1. CIN (P4/nmm), on the lattice of CBrN: LDA hole mass (harmonic mean over directions) 0.979 m_e
2. Br$_2$La$_2$Sn (No. 166): PET-OMat-S+D3(BJ) (machine-learned potential) volume 34.9 Å³/atom